Calculated properties

Si-site Cu in 3C-SiC (3C polytype, charge -1, spin 1, about C3v symmetry, nucleus: Si with 4 C at 1.82 to 1.90 Å, 3.03 Å from the atom with the most spin, mean of 3 alike) was studied in r2SCAN on HSE06 geometries (remark: the isotropic part lacks core polarization), where its ²⁹Si Fermi contact term equals -5.39 MHz and its anisotropic ²⁹Si hyperfine constant b (A∥ = a + 2b) equals -0.73 MHz. Within DD-PBE0 on HSE06 geometries, Ni on Si's site in Si2N2O [Cmc21] (charge 0, spin 2, about C1 symmetry, nucleus: Si with 1 O at 1.61 Å and 3 N at 1.71 to 1.76 Å, 3.1 Å from the atom with the most spin) (remark: the isotropic part lacks core polarization) is found to have a ²⁹Si Fermi contact term of 7.64 MHz and an anisotropic ²⁹Si hyperfine constant b (A∥ = a + 2b) of -0.27 MHz. Sb at a substitutional site complexed with Au at a substitutional site in Si-I (charge -1, spin 1/2, about Cs symmetry, nucleus: Si with 4 Si at 2.34 to 2.36 Å, 5.82 Å from the atom with the most spin, mean of 2 alike) was studied in r2SCAN on HSE06 geometries (remark: the isotropic part lacks core polarization), where its ²⁹Si Fermi contact term equals -12.2 MHz and its anisotropic ²⁹Si hyperfine constant b (A∥ = a + 2b) equals -2.03 MHz. Within r2SCAN on HSE06 geometries, a vacant N site complexed with B-site Si in h-BN [P6_3/mmc] (at the measured lattice, charge +1, spin 1/2, about C2 symmetry, nucleus: Si with 2 N at 1.71 Å, part of the defect, 2.21 Å from the atom with the most spin) (remark: the isotropic part lacks core polarization) is found to have a ²⁹Si Fermi contact term of 112 MHz and an anisotropic ²⁹Si hyperfine constant b (A∥ = a + 2b) of -22.8 MHz. Within r2SCAN on HSE06 geometries, Si-site Mg complexed with Si-site Hf in β-Si3N4 (charge -1, spin 1/2, about Cs symmetry, nucleus: Si with 4 N at 1.73 to 1.75 Å, 3.23 Å from the atom with the most spin, mean of 2 alike) (remark: the isotropic part lacks core polarization) is found to have a ²⁹Si Fermi contact term of 3.60 MHz and an anisotropic ²⁹Si hyperfine constant b (A∥ = a + 2b) of -0.54 MHz. Al-site Si complexed with Al-site Ca in wurtzite AlN [P6_3mc] (charge +1, spin 1/2, about C1 symmetry, nucleus: Si with 4 N at 1.72 to 1.79 Å, part of the defect, 5.26 Å from the atom with the most spin) was studied in r2SCAN on HSE06 geometries (remark: the isotropic part lacks core polarization), where its ²⁹Si Fermi contact term equals 0.08 MHz and its anisotropic ²⁹Si hyperfine constant b (A∥ = a + 2b) equals -0.12 MHz. An interstitial Cu atom complexed with Si-site Ge in low quartz (SiO2) (charge 0, spin 1/2, about C1 symmetry, nucleus: Si with 4 O at 1.61 to 1.62 Å, 2.78 Å from the atom with the most spin) was studied in DD-PBE0 on HSE06 geometries (remark: this charge is never the stable one; the isotropic part lacks core polarization), where its ²⁹Si Fermi contact term equals -1.78 MHz and its anisotropic ²⁹Si hyperfine constant b (A∥ = a + 2b) equals -1.82 MHz.